Relaxed structures from a DFT study of Te on Sb's site at the Ga core of the 30° Shockley partial in GaSb (F-43m)

They can include metastable forms and reference structures, such as a clean host or a free molecule. Learned potentials proposed many of the starting structures, and made any amorphous part.

The defect in the perfect supercell (Ga288Sb287Te, charge +1), relaxed in r2SCAN:
576
Lattice="22.5373 -21.2484 0 22.5373 21.2484 0 0 0 17.3492" pbc="T T T"
Sb 22.538 -18.592 0
Ga 25.042 -17.709 0
Sb 17.529 -15.05 0
Sb 25.04 -15.053 0
Ga 20.033 -14.166 0
Ga 27.544 -14.171 0.001
Sb 12.521 -11.51 0
Sb 20.032 -11.51 0
Sb 27.538 -11.513 0.001
Ga 15.025 -10.624 0
Ga 22.535 -10.624 0
Ga 30.04 -10.636 0.014
Sb 15.025 -7.969 0
Sb 22.535 -7.968 0
Ga 10.017 -7.085 0
Ga 17.528 -7.082 0
Ga 25.036 -7.079 0.001
Sb 10.017 -4.429 0
Sb 17.527 -4.427 0
Sb 25.035 -4.424 0
Sb 40.071 -4.423 0.002
Ga 5.011 -3.543 0
Ga 12.521 -3.544 0
Ga 20.03 -3.54 0
Ga 27.535 -3.534 0.004
Ga 35.066 -3.529 0.014
Sb 5.009 -0.887 0
Sb 12.521 -0.888 0
Sb 20.031 -0.885 0
Sb 27.542 -0.881 0
Sb 35.059 -0.877 0.001
Sb 42.573 -0.883 0
Ga 0.004 0.001 0
Ga 7.513 -0.004 0
Ga 15.024 -0.002 0
Ga 22.534 0.002 0
Ga 30.045 0.004 0.002
Ga 37.566 0.004 0.001
Sb 7.512 2.653 0
Sb 15.025 2.655 0
Sb 22.536 2.657 0
Sb 30.049 2.658 0
Sb 37.563 2.658 0
Ga 10.016 3.534 -0.001
Ga 17.529 3.538 0
Ga 25.04 3.543 0
Ga 32.553 3.543 0
Ga 40.068 3.543 0
Sb 10.014 6.193 0.002
Sb 17.532 6.195 0.001
Sb 25.042 6.198 0
Sb 32.554 6.198 0
Ga 20.036 7.081 0
Ga 27.546 7.082 0
Ga 35.058 7.083 0
Sb 12.532 9.739 0.02
Sb 20.037 9.737 0.001
Sb 27.547 9.738 0
Ga 15.041 10.614 -0.001
Ga 22.541 10.624 0
Ga 30.051 10.623 0
Sb 15.03 13.271 0.021
Sb 22.539 13.28 0
Sb 30.05 13.279 0
Ga 25.044 14.166 0
Sb 25.044 16.821 0
Ga 20.041 17.71 0
Ga 32.502 -7.046 0.088
Ga 21.287 -17.706 2.169
Sb 21.285 -15.051 2.168
Sb 28.794 -15.056 2.17
Ga 16.277 -14.165 2.168
Ga 23.789 -14.166 2.169
Sb 16.277 -11.51 2.168
Sb 23.787 -11.51 2.168
Sb 31.296 -11.518 2.176
Ga 11.269 -10.625 2.169
Ga 18.781 -10.624 2.168
Ga 26.289 -10.625 2.171
Sb 11.269 -7.969 2.169
Sb 18.78 -7.968 2.168
Sb 26.292 -7.969 2.167
Sb 33.822 -7.979 2.184
Ga 13.773 -7.084 2.169
Ga 21.283 -7.081 2.169
Ga 28.793 -7.076 2.177
Ga 36.318 -7.068 2.182
Sb 6.261 -4.428 2.169
Sb 13.772 -4.428 2.169
Sb 21.282 -4.426 2.169
Sb 28.793 -4.423 2.168
Sb 36.316 -4.418 2.176
Ga 8.765 -3.544 2.168
Ga 16.276 -3.542 2.168
Ga 23.784 -3.538 2.17
Ga 31.294 -3.539 2.178
Ga 38.823 -3.534 2.171
Sb 1.253 -0.886 2.169
Sb 8.765 -0.888 2.168
Sb 16.276 -0.885 2.169
Sb 23.786 -0.883 2.169
Sb 31.302 -0.884 2.167
Sb 38.817 -0.881 2.17
Ga 3.758 -0.002 2.168
Ga 11.268 -0.004 2.168
Ga 18.779 0 2.169
Ga 26.289 0.003 2.17
Ga 33.805 0.004 2.171
Ga 41.323 0.003 2.169
Sb 3.756 2.654 2.169
Sb 11.268 2.653 2.169
Sb 18.781 2.656 2.169
Sb 26.292 2.658 2.169
Sb 33.806 2.659 2.168
Sb 41.32 2.658 2.169
Ga 6.259 3.536 2.169
Ga 13.771 3.539 2.167
Ga 21.284 3.541 2.169
Ga 28.796 3.542 2.169
Ga 36.311 3.543 2.169
Sb 13.773 6.198 2.169
Sb 21.286 6.197 2.169
Sb 28.798 6.197 2.169
Sb 36.311 6.198 2.168
Ga 8.761 7.072 2.172
Ga 16.279 7.079 2.169
Ga 23.79 7.083 2.169
Ga 31.302 7.083 2.169
Sb 16.281 9.736 2.174
Sb 23.791 9.738 2.169
Sb 31.303 9.738 2.169
Ga 11.258 10.612 2.181
Ga 18.786 10.624 2.169
Ga 26.295 10.623 2.169
Sb 18.781 13.28 2.17
Sb 26.294 13.279 2.169
Ga 21.288 14.168 2.167
Ga 28.799 14.164 2.169
Sb 21.288 16.822 2.169
Ga 23.793 17.707 2.168
Sb 22.538 -18.592 4.337
Ga 25.042 -17.709 4.337
Sb 25.04 -15.053 4.337
Sb 17.53 -15.05 4.337
Ga 20.034 -14.165 4.337
Ga 27.543 -14.169 4.338
Sb 12.522 -11.51 4.337
Sb 20.032 -11.509 4.337
Sb 27.541 -11.513 4.338
Ga 15.025 -10.624 4.337
Ga 22.535 -10.623 4.337
Ga 30.041 -10.626 4.342
Sb 15.025 -7.968 4.337
Sb 22.537 -7.968 4.336
Sb 30.047 -7.97 4.34
Ga 10.017 -7.084 4.337
Ga 17.529 -7.082 4.337
Ga 25.04 -7.08 4.337
Ga 32.544 -7.076 4.344
Sb 10.017 -4.429 4.337
Sb 17.528 -4.426 4.338
Sb 25.038 -4.425 4.337
Sb 32.555 -4.423 4.34
Sb 40.07 -4.424 4.339
Ga 5.01 -3.543 4.337
Ga 12.52 -3.543 4.337
Ga 20.03 -3.54 4.338
Ga 27.54 -3.537 4.34
Ga 35.058 -3.533 4.342
Sb 5.009 -0.887 4.337
Sb 12.52 -0.887 4.337
Sb 20.031 -0.885 4.338
Sb 27.544 -0.883 4.337
Sb 35.06 -0.88 4.338
Sb 42.573 -0.884 4.338
Ga 0.003 0.001 4.337
Ga 7.513 -0.004 4.337
Ga 15.023 0 4.336
Ga 22.534 0.002 4.338
Ga 30.047 0.001 4.337
Ga 37.565 0.005 4.338
Sb 7.511 2.653 4.338
Sb 15.024 2.657 4.337
Sb 22.536 2.657 4.338
Sb 30.05 2.656 4.336
Sb 37.564 2.659 4.337
Ga 10.015 3.536 4.338
Ga 17.528 3.54 4.337
Ga 25.04 3.542 4.338
Ga 32.553 3.543 4.337
Ga 40.068 3.543 4.337
Sb 10.015 6.193 4.339
Sb 17.529 6.197 4.338
Sb 25.041 6.198 4.338
Sb 32.555 6.198 4.337
Ga 12.518 7.077 4.338
Ga 20.034 7.083 4.337
Ga 27.546 7.082 4.338
Ga 35.059 7.083 4.337
Sb 12.523 9.735 4.343
Sb 20.034 9.738 4.338
Sb 27.546 9.738 4.338
Ga 15.026 10.624 4.339
Ga 22.539 10.624 4.337
Ga 30.05 10.623 4.337
Sb 15.029 13.28 4.343
Sb 22.537 13.28 4.337
Sb 30.05 13.279 4.337
Ga 17.534 14.17 4.339
Ga 25.042 14.165 4.337
Sb 25.043 16.821 4.337
Ga 20.038 17.71 4.338
Ga 21.286 -17.706 6.506
Sb 21.285 -15.051 6.506
Sb 28.795 -15.055 6.506
Ga 16.278 -14.164 6.506
Ga 23.788 -14.167 6.506
Sb 16.277 -11.509 6.506
Sb 23.787 -11.511 6.506
Sb 31.299 -11.514 6.506
Ga 11.269 -10.625 6.506
Ga 18.781 -10.623 6.506
Ga 26.288 -10.624 6.506
Ga 33.8 -10.625 6.506
Sb 11.269 -7.969 6.506
Sb 18.782 -7.968 6.506
Sb 26.291 -7.969 6.506
Sb 33.807 -7.969 6.507
Ga 13.773 -7.083 6.506
Ga 21.286 -7.081 6.506
Ga 28.791 -7.078 6.506
Ga 36.309 -7.077 6.506
Sb 6.26 -4.429 6.506
Sb 13.772 -4.427 6.506
Sb 21.284 -4.426 6.506
Sb 28.795 -4.424 6.506
Sb 36.313 -4.423 6.506
Ga 8.765 -3.544 6.506
Ga 16.275 -3.54 6.506
Ga 23.786 -3.539 6.506
Ga 31.296 -3.537 6.506
Ga 38.818 -3.536 6.506
Sb 1.253 -0.886 6.506
Sb 8.764 -0.888 6.506
Sb 16.275 -0.884 6.506
Sb 23.788 -0.884 6.506
Sb 31.302 -0.883 6.506
Sb 38.817 -0.882 6.506
Ga 3.758 -0.002 6.506
Ga 11.268 -0.004 6.506
Ga 18.779 0 6.506
Ga 26.291 0.002 6.506
Ga 33.805 0.005 6.506
Ga 41.322 0.003 6.506
Sb 3.756 2.654 6.506
Sb 11.268 2.653 6.506
Sb 18.78 2.656 6.506
Sb 26.293 2.657 6.506
Sb 33.807 2.659 6.506
Sb 41.319 2.658 6.506
Ga 6.259 3.537 6.506
Ga 13.771 3.538 6.506
Ga 21.284 3.542 6.506
Ga 28.797 3.54 6.506
Ga 36.311 3.544 6.506
Sb 13.773 6.195 6.506
Sb 21.285 6.198 6.506
Sb 28.799 6.196 6.506
Sb 36.311 6.199 6.506
Ga 8.76 7.077 6.506
Ga 16.276 7.081 6.506
Ga 23.789 7.083 6.506
Ga 31.302 7.082 6.506
Sb 16.278 9.738 6.506
Sb 23.79 9.739 6.506
Sb 31.303 9.738 6.506
Ga 18.783 10.625 6.506
Ga 26.294 10.623 6.506
Sb 18.783 13.28 6.506
Sb 26.293 13.279 6.506
Ga 21.288 14.167 6.506
Ga 28.798 14.164 6.506
Sb 21.288 16.822 6.506
Ga 23.793 17.707 6.506
Sb 22.538 -18.592 8.674
Ga 25.042 -17.709 8.674
Sb 25.04 -15.053 8.674
Sb 17.53 -15.05 8.675
Ga 20.033 -14.165 8.674
Ga 27.543 -14.169 8.673
Sb 12.521 -11.51 8.674
Sb 20.032 -11.509 8.675
Sb 27.541 -11.513 8.673
Ga 15.025 -10.624 8.674
Ga 22.535 -10.623 8.674
Ga 30.041 -10.627 8.669
Sb 15.025 -7.968 8.674
Sb 22.537 -7.968 8.675
Sb 30.046 -7.971 8.672
Ga 10.017 -7.084 8.674
Ga 17.529 -7.082 8.674
Ga 25.04 -7.08 8.675
Ga 32.544 -7.075 8.669
Sb 10.017 -4.429 8.674
Sb 17.528 -4.426 8.674
Sb 25.038 -4.425 8.675
Sb 32.555 -4.423 8.673
Sb 40.07 -4.424 8.673
Ga 5.01 -3.543 8.675
Ga 12.52 -3.543 8.675
Ga 20.031 -3.54 8.674
Ga 27.54 -3.537 8.673
Ga 35.058 -3.533 8.669
Sb 5.009 -0.887 8.674
Sb 12.52 -0.887 8.674
Sb 20.032 -0.885 8.674
Sb 27.544 -0.883 8.675
Sb 35.06 -0.88 8.674
Sb 42.573 -0.884 8.674
Ga 0.003 0.001 8.674
Ga 7.513 -0.004 8.674
Ga 15.023 -0.001 8.675
Ga 22.534 0.001 8.674
Ga 30.047 0.001 8.674
Ga 37.565 0.004 8.674
Sb 7.511 2.653 8.674
Sb 15.024 2.657 8.675
Sb 22.536 2.657 8.674
Sb 30.05 2.656 8.675
Sb 37.563 2.659 8.674
Ga 10.015 3.536 8.674
Ga 17.528 3.54 8.675
Ga 25.04 3.542 8.674
Ga 32.553 3.543 8.674
Ga 40.068 3.543 8.674
Sb 10.015 6.193 8.673
Sb 17.529 6.197 8.674
Sb 25.041 6.197 8.674
Sb 32.555 6.198 8.675
Ga 12.518 7.078 8.673
Ga 20.034 7.082 8.675
Ga 27.546 7.082 8.674
Ga 35.059 7.083 8.674
Sb 12.522 9.735 8.67
Sb 20.034 9.739 8.674
Sb 27.546 9.737 8.674
Ga 15.025 10.624 8.674
Ga 22.539 10.624 8.675
Ga 30.051 10.623 8.674
Sb 15.028 13.28 8.671
Sb 22.537 13.28 8.675
Sb 30.05 13.279 8.674
Ga 17.533 14.17 8.674
Ga 25.042 14.165 8.675
Sb 25.042 16.821 8.675
Ga 20.038 17.71 8.674
Ga 21.287 -17.706 10.843
Sb 21.285 -15.051 10.843
Sb 28.794 -15.055 10.842
Ga 16.278 -14.165 10.843
Ga 23.789 -14.166 10.843
Sb 16.277 -11.509 10.843
Sb 23.787 -11.51 10.843
Sb 31.296 -11.518 10.835
Ga 11.269 -10.625 10.843
Ga 18.781 -10.624 10.843
Ga 26.289 -10.625 10.84
Sb 11.269 -7.969 10.843
Sb 18.78 -7.968 10.843
Sb 26.292 -7.969 10.845
Sb 33.821 -7.979 10.829
Ga 13.773 -7.084 10.843
Ga 21.283 -7.081 10.842
Ga 28.792 -7.076 10.834
Ga 36.317 -7.068 10.832
Sb 6.261 -4.428 10.843
Sb 13.772 -4.428 10.843
Sb 21.282 -4.426 10.843
Sb 28.793 -4.423 10.844
Sb 36.316 -4.418 10.836
Ga 8.765 -3.544 10.843
Ga 16.276 -3.542 10.843
Ga 23.784 -3.538 10.842
Ga 31.294 -3.538 10.835
Ga 38.823 -3.534 10.84
Sb 1.253 -0.886 10.843
Sb 8.765 -0.888 10.843
Sb 16.276 -0.886 10.843
Sb 23.787 -0.883 10.843
Sb 31.302 -0.883 10.844
Sb 38.817 -0.881 10.842
Ga 3.758 -0.002 10.843
Ga 11.268 -0.004 10.843
Ga 18.779 0 10.843
Ga 26.289 0.003 10.842
Ga 33.805 0.005 10.841
Ga 41.323 0.003 10.842
Sb 3.756 2.654 10.843
Sb 11.268 2.653 10.843
Sb 18.781 2.656 10.843
Sb 26.292 2.658 10.843
Sb 33.806 2.659 10.843
Sb 41.32 2.658 10.843
Ga 6.26 3.536 10.842
Ga 13.771 3.539 10.844
Ga 21.284 3.541 10.843
Ga 28.796 3.542 10.842
Ga 36.311 3.543 10.843
Sb 13.773 6.198 10.842
Sb 21.286 6.197 10.843
Sb 28.798 6.197 10.843
Sb 36.311 6.198 10.843
Ga 8.761 7.072 10.84
Ga 16.279 7.079 10.844
Ga 23.79 7.083 10.843
Ga 31.302 7.083 10.843
Sb 16.282 9.736 10.839
Sb 23.791 9.738 10.843
Sb 31.303 9.738 10.843
Ga 11.258 10.613 10.831
Ga 18.786 10.624 10.844
Ga 26.295 10.623 10.843
Sb 18.781 13.28 10.843
Sb 26.294 13.279 10.843
Ga 21.288 14.168 10.845
Ga 28.799 14.164 10.843
Sb 21.288 16.822 10.843
Ga 23.793 17.707 10.843
Ga 32.501 -7.045 12.925
Sb 22.538 -18.592 13.012
Ga 25.042 -17.709 13.011
Sb 17.529 -15.05 13.012
Sb 25.04 -15.053 13.012
Ga 20.033 -14.165 13.012
Ga 27.543 -14.171 13.01
Sb 12.521 -11.51 13.012
Sb 20.032 -11.51 13.012
Sb 27.538 -11.514 13.011
Ga 15.025 -10.624 13.012
Ga 22.535 -10.624 13.011
Ga 30.04 -10.636 12.997
Sb 15.025 -7.969 13.012
Sb 22.535 -7.968 13.011
Sb 30.028 -7.979 13.019
Ga 10.017 -7.084 13.012
Ga 17.528 -7.082 13.011
Ga 25.036 -7.079 13.01
Sb 10.017 -4.429 13.012
Sb 17.527 -4.427 13.012
Sb 25.036 -4.425 13.011
Sb 32.557 -4.402 13.019
Sb 40.07 -4.423 13.01
Ga 5.011 -3.543 13.012
Ga 12.521 -3.544 13.012
Ga 20.03 -3.541 13.011
Ga 27.536 -3.535 13.008
Ga 35.067 -3.528 12.998
Sb 5.009 -0.887 13.012
Sb 12.521 -0.888 13.011
Sb 20.031 -0.885 13.012
Sb 27.542 -0.881 13.011
Sb 35.059 -0.876 13.011
Sb 42.573 -0.884 13.011
Ga 0.004 0.001 13.012
Ga 7.513 -0.004 13.012
Ga 15.024 -0.002 13.012
Ga 22.534 0.002 13.011
Ga 30.045 0.004 13.01
Ga 37.566 0.005 13.01
Sb 7.512 2.653 13.011
Sb 15.025 2.655 13.011
Sb 22.536 2.657 13.012
Sb 30.049 2.658 13.011
Sb 37.563 2.659 13.012
Ga 10.016 3.534 13.012
Ga 17.529 3.538 13.012
Ga 25.04 3.542 13.012
Ga 32.553 3.543 13.011
Ga 40.068 3.543 13.011
Sb 10.015 6.193 13.009
Sb 17.532 6.195 13.011
Sb 25.042 6.198 13.012
Sb 32.554 6.198 13.012
Ga 12.518 7.071 13.014
Ga 20.036 7.081 13.012
Ga 27.546 7.082 13.012
Ga 35.058 7.083 13.012
Sb 12.532 9.738 12.992
Sb 20.037 9.737 13.011
Sb 27.547 9.738 13.012
Ga 15.041 10.613 13.013
Ga 22.542 10.624 13.012
Ga 30.051 10.623 13.012
Sb 15.03 13.27 12.992
Sb 22.54 13.28 13.011
Sb 30.05 13.279 13.012
Ga 17.54 14.172 13.015
Ga 25.045 14.166 13.012
Sb 25.044 16.821 13.012
Ga 20.041 17.71 13.012
Ga 21.286 -17.708 15.18
Sb 21.284 -15.052 15.18
Sb 28.796 -15.051 15.18
Ga 16.277 -14.165 15.18
Ga 23.788 -14.167 15.18
Sb 16.277 -11.51 15.18
Sb 23.786 -11.511 15.18
Sb 31.277 -11.51 15.18
Ga 11.269 -10.625 15.18
Ga 18.78 -10.624 15.18
Ga 26.289 -10.625 15.18
Sb 11.269 -7.969 15.18
Sb 18.78 -7.968 15.18
Sb 26.285 -7.969 15.18
Te 33.804 -7.966 15.181
Ga 13.773 -7.084 15.18
Ga 21.283 -7.081 15.18
Ga 28.78 -7.069 15.181
Ga 36.408 -7.046 15.181
Sb 6.262 -4.428 15.18
Sb 13.772 -4.428 15.18
Sb 21.282 -4.426 15.18
Sb 28.786 -4.418 15.181
Sb 36.304 -4.403 15.18
Ga 8.766 -3.544 15.18
Ga 16.275 -3.542 15.18
Ga 23.784 -3.538 15.18
Ga 31.282 -3.529 15.181
Ga 38.827 -3.538 15.181
Sb 1.255 -0.885 15.18
Sb 8.765 -0.888 15.18
Sb 16.276 -0.886 15.18
Sb 23.786 -0.883 15.18
Sb 31.3 -0.877 15.181
Sb 38.815 -0.883 15.18
Ga 3.76 -0.001 15.18
Ga 11.269 -0.005 15.18
Ga 18.779 -0.001 15.18
Ga 26.288 0.003 15.18
Ga 33.806 0.005 15.18
Ga 41.322 0.001 15.18
Sb 3.757 2.656 15.18
Sb 11.269 2.652 15.18
Sb 18.781 2.655 15.18
Sb 26.292 2.658 15.18
Sb 33.806 2.659 15.18
Sb 41.319 2.656 15.18
Ga 6.262 3.538 15.18
Ga 13.772 3.535 15.18
Ga 21.285 3.541 15.18
Ga 28.796 3.542 15.18
Ga 36.311 3.543 15.18
Sb 13.775 6.194 15.18
Sb 21.287 6.197 15.181
Sb 28.798 6.197 15.18
Sb 36.31 6.198 15.18
Ga 8.766 7.07 15.18
Ga 16.281 7.074 15.181
Ga 23.791 7.083 15.18
Ga 31.302 7.083 15.18
Sb 16.287 9.732 15.181
Sb 23.791 9.738 15.181
Sb 31.302 9.738 15.18
Ga 11.267 10.519 15.18
Ga 18.791 10.624 15.181
Ga 26.296 10.624 15.18
Sb 18.786 13.279 15.181
Sb 26.295 13.279 15.18
Ga 21.292 14.168 15.18
Ga 28.799 14.164 15.18
Sb 21.289 16.823 15.181
Ga 23.795 17.708 15.18
Sb 30.029 -7.98 17.343
Sb 32.557 -4.403 17.343
Ga 12.518 7.071 17.346
Ga 17.54 14.172 17.347
